Simulation summary

We ran r2SCAN+U on Cr3WO8 (Cmmm) and found that its average volume per atom is 10 Å^3/atom. When LaRh$_3$Zn$_2$ (P6/mmm) is calculated with r²SCAN, the average volume per atom is 17 Å^3/atom. When EuTcH$_8$ (Amm2) is calculated with r²SCAN, the average volume per atom is 9 Å^3/atom. When TlBe2(BO3)F2 (R32) is calculated with r2SCAN+rVV10, the mass density is 4.88 g/cm3, the energy above the convex hull of competing phases is -23 meV/atom and the cohesive energy (E$_{coh}$) is 5.77 eV atom⁻¹.